compound & system & theory & remark & C_Q(⁷¹Ga) [MHz] \\
\hline
amorphous InGaZnO₄ with a low mass density of 4.75 g cm⁻³ & Ga atom (bonded to 4 O; 3.04 Å from the defect) at interstitial H (charge -1; as H on metal; nearest metals In at 1.8 Å, Ga at 3.0 Å, Ga at 3.0 Å, In at 3.0 Å and Zn at 3.1 Å) & LAK on r2SCAN geometries & such values missed their lab check; a learned potential made the glass; usually not the lowest form at this charge & -22.3 \\